Simulation summary

* InGaZnO4 (space group No. 10), defect pair of the oxygen self-interstitial and a tin substitutional on gallium (O(i)–Sn(Ga)), Ga and Zn ordered in rows, charge 0, spin 1/2, about C1 symmetry, nucleus: Zn with 5 O at 1.94 to 2.14 Å, 2.14 Å from the atom with the most spin, mean of 2 alike: HSE06 (remark: this charge is never the stable one; the isotropic part lacks core polarization) zinc-67 hyperfine interaction along the principal axis of weakest coupling -22.9 MHz, ⁶⁷Zn principal hyperfine coupling constant (intermediate in magnitude) -24.7 MHz, largest-magnitude principal value of the ⁶⁷Zn hyperfine tensor -26.0 MHz
* amorphous SiO2 with 4.1 OH/nm², reaction pyrrole → NC4H4* + H* (by N-H scission, opening one of the surface's Si-O bonds), surface cell area 1.45 nm²: ωB97M-V//r2SCAN+rVV10 (remark: r2SCAN+rVV10 missed its lab check on barriers; one patch of a glass that a learned potential made; the slab has a lower form) transition-state level, with the zero of energy at the separated reactants 1.41 eV
* neutral Li atom interacting with a neutral Cr atom in vacuum, lowest-lying state found, measured from the free-atom dissociation limit: scalar-relativistic PBE0 (remark: not checked against measurements) potential energy of interaction with the atoms 2.2 Å apart -0.441 eV
* CrB-type VB, (111) single crystal, transport along [10-1], fully diffuse surface scattering (p = 0): r2SCAN + a Boltzmann size-effect model (remark: not checked against measurements; its bulk resistivity comes from a calculation that missed its lab check) ρ_film (5 nm, 295 K) 23.9 μΩ·cm, ρ_film (10 nm, 295 K) 17.8 μΩ·cm, ρ_film (20 nm, 295 K) 14.4 μΩ·cm
* RuAl (210) (space group No. 221), outer planes as cut: Ru/Al/Ru/Al at depths of 0.0/0.7/1.3/2.0 Å: RPBE//rev-vdW-DF2 (remark: not checked against measurements) γ_surf (at mid-range chemical potentials) 2.69 J/m²
* clean Si(001)-2×1, with one As atom in the nearest like top site that isn't bonded to the site, reaction SiH4(g) → SiH3* + H* (dissociative adsorption) at the two atoms of one dimer (bare Si and bare Si), 2.36 nm² cell: HSE06-D3(BJ)//r2SCAN+rVV10 (remark: not checked against measurements) adsorption energy before reaction (negative if bound) -0.57 eV, reaction energy relative to the separated reactants -2.39 eV
* interstitial Ni in a-SiN:H with 20 at.% H, EF halfway between the valence and conduction band edges: DD-PBE0 on r2SCAN geometries (remark: not checked against measurements; the glass is a bond-switching model) lowest-energy charge state 1 e
* splitting of an adsorbed NCCN molecule into 2 CN adspecies on Ru(10-15): optB88-vdW//rev-vdW-DF2 (remark: the same calculation in rev-vdW-DF2 missed its lab check) reaction barrier measured from the adsorbed reactant 0.20 eV